Calculated properties

Crystal, Case, Functional, Remark, Chemisorption or physisorption energy (negative if bound) [eV], ΔE_ads relative to the clean surface (positive = weaker adsorption) [eV]
atomic F adsorbed on Ir(211) precovered with 7.3 CO per nm², 1.09 nm² cell, rev-vdW-DF2, this method missed its lab check on clean surfaces; the layer rearranges into a lower form than its reference, -3.84, 0.42